Crystal; Space group; Case; Theory; Remark; ⁹⁹Tc quadrupole coupling χ = eQV_zz/h [MHz]
beta-Si3N4; P6_3/m; technetium replacing silicon (TcSi), charge +2, spin 1/2, about Cs symmetry, nucleus: Tc with 4 N at 1.82 to 1.85 Å, part of the defect and with the most spin; DD-PBE0 on HSE06 geometries; not checked against measurements; 14.9